Simulation summary

We ran PET-MAD-S 1.6 (machine-learned potential) on Ga5AsSb4 [I-4m2] and found that its c44 is 41.51 GPa, its isotropic Poisson ratio (VRH) is 0.244, its empirically predicted hardness H_V is 4.819 GPa, its polycrystalline P-wave velocity is 4.148 km/s, its S-wave velocity of the polycrystalline material is 2.415 km/s and its Θ_D (elastic) is 263.8 K.
We ran DD-r2SCANH on monoclinic HfZrO4 [P2/c] and found that its calculated smallest direct gap is 7.000 eV.
When trigonal Zr2SnPtS8 [P3m1] is calculated with DFT-r2SCAN (remark: doubtful: it includes the strain energy of another functional's geometry), the ΔE_f is -1.14 eV per atom.
We ran MACE-MPA-0 (machine-learned potential) on cubic HfCu4Al [F-43m] and found that its polycrystalline shear modulus in the Voigt-Reuss-Hill approximation is 46.29 GPa, its Hill-averaged Young's modulus is 125.0 GPa, its c11 is 178.8 GPa, its c12 is 119.4 GPa, its c44 is 62.29 GPa and its isotropic Poisson ratio (VRH) is 0.350.
We ran PET-MAD-S 1.6 (machine-learned potential) on orthorhombic CaAg4P2 [Cmmm] and found that its softest optical mode frequency at q = 0 (negative if unstable) is 67.62 cm-1.
We ran DFT-PBEsol on orthorhombic Cu2ZnSiS2Se2 [Fmm2] and found that its ΔE_f is -0.48 eV per atom.
We ran DFT-PBEsol on hexagonal Ca3SeC3 [P-6m2] and found that its softest optical mode frequency at q = 0 (negative if unstable) is 80.11 cm-1.
When L12 Pt3Al ((001) plane strained biaxially by -3.6%) is calculated with PET-OMAD-S (machine-learned potential) (remark: without LO-TO splitting), the top zone-centre optical mode is 250 cm-1.